Calculated properties

According to rev-vdW-DF2, W((CH3)3CN)/W(110) (remark: a bond is so stretched that an adsorbate may be little more than its pieces; a ligand is bound by another atom than usual) has a minimum W-W bond length between adsorbate and surface of 2.45 angstrom, a d(N_ads–W_surf), shortest of 2.08 angstrom, a maximum C–C bond distance in the adsorbate of 1.54 angstrom and an intramolecular C–N bond length of the adsorbed species of 1.50 angstrom.